orthorhombic barium disilicate, substitutional chlorine impurity at the oxygen site, 8d site (0.09, 0.04, 0.76) by DD-RSH-CAM -> transition level above valence band (+1/-1) 6.62 eV, transition level below conduction band (+1/-1) 2.52 eV
B2 PdAl (Pm-3m), (111) surface, ending in Pd over Al by DFT-r2SCAN -> work function 4.46 eV
CsCl-type VTc(110), VTc termination above VTc by DFT-r2SCAN -> work function 4.71 eV
4H-silicon carbide, substitutional gallium impurity at the silicon site neighboring a substitutional gallium impurity at the silicon site by DFT-HSE06 -> transition level above valence band (0/-1) 0.26 eV, transition level below conduction band (0/-1) 2.88 eV, transition level above valence band (-1/-2) 0.96 eV, transition level below conduction band (-1/-2) 2.18 eV